Calculated properties

Compound & Symmetry & Functional & Zn quadrupolar coupling constant CQ (absolute value) [MHz] & Highest Zn NQR frequency [MHz] \\
\hline
Mg3HfZn4 & I4/mmm & r2SCAN meta-GGA & 8.19 & 2.25 \\